formula  space group  case  theory  remark  surface energy per unit area [J/m^2]
Gd$_{3}$K$_{3}$O$_{5}$NH  Cmc2$_{1}$  (310) face  r2SCAN  -  0.73
Sn$_{7}$Sr$_{8}$AsO$_{24}$  P1  (010) face  r2SCAN  may be polar  1.21
TaNbB2  Pmn21  (121) surface  r2SCAN  -  3.36
In5Te  Cm  (111) surface  r2SCAN  perhaps lowered by a distortion  0.20
Ni$_{7}$CoSi$_{8}$  P$\bar{1}$  (1$\bar{1}$0) face, without spin polarization  r2SCAN  -  1.95
PdGe23N32  R-3m  (01-12) surface  r2SCAN  -  2.29
AlGaO$_{3}$  P2$_{1}$/c  (100) face  r2SCAN  -  1.60
Al$_{2}$In$_{2}$PtPd$_{7}$  Pm  (013) face  r²SCAN+rVV10  -  1.69
Rh$_{2}$KSb$_{2}$  I4/mmm  (001) face  r²SCAN+rVV10  -  0.42
AlGa$_{4}$ZnIr$_{6}$  P4mm  (106) face  r2SCAN  -  1.68
AlNb$_{4}$  Fmmm  (113) face  r2SCAN  -  2.28
V5Al2C3  R-3m  (0001) surface  r2SCAN  -  2.42
RhRu$_{2}$Ge$_{3}$  P2$_{1}$2$_{1}$2$_{1}$  (011) face  r2SCAN  -  1.43
Ga$_{2}$Y$_{10}$TeS$_{7}$  Pm  (10$\bar{2}$) face  PBEsol  -  0.76
copper vanadium selenide (Cu$_{3}$VSe$_{4}$)  P$\bar{4}$3m  (111) face  r2SCAN  may be polar  0.61
ordered Cd$_{0.25}$Zn$_{0.75}$O  Pmn2$_{1}$  (100) face  r2SCAN  -  1.08
pyrochlore Pt$_{2}$Lu$_{2}$O$_{7}$  -  (111) face  r2SCAN  may be polar  1.79
AgSbSiO$_{5}$  C2/c  (11$\bar{1}$) face  r2SCAN  -  1.15
CuSr  P6$_{3}$/mmc  (0001) face  r2SCAN  -  0.31
Ag$_{2}$SiTe$_{3}$  Cc  (111) face  r2SCAN  -  0.27
La$_{2}$LiSbO$_{6}$  P2$_{1}$/c  (11$\bar{3}$) face  r2SCAN  -  1.13
ReCaB$_{4}$  Pbam  (010) face  r2SCAN  -  2.55
CsGa₄Ge₂Pd(0 0 1)  P4/mmm, #123  -  r²SCAN+rVV10  -  0.28
Co$_{2}$FeSi$_{3}$  P2$_{1}$2$_{1}$2$_{1}$  (012) face  r2SCAN  -  2.09
CdRb$_{2}$O$_{2}$  Pbcn  (201) face  r²SCAN+rVV10  perhaps lowered by a distortion  0.56
FeSb8(BF4)7F36  Pm  (001) surface  r²SCAN+rVV10  perhaps lowered by a distortion  0.14
HgPd$_{8}$K$_{3}$  P6$_{3}$/mmc  (0001) face, alternative termination  r2SCAN  -  0.73
orthorhombic germanium selenide  -  (001) face  r²SCAN+D4  -  0.31
AuV$_{3}$C$_{2}$  P$\bar{3}$m1  (0001) face  r2SCAN  -  0.97
Al$_{5}$Co$_{4}$Si  P3m1  (01$\bar{1}$2) face  r2SCAN  -  1.99
wurtzite boron phosphide  -  (21$\bar{3}$0) face  r²SCAN+rVV10  -  1.94
Ti3Mo2Tc2  I4/mmm  (107) surface  r2SCAN  -  2.60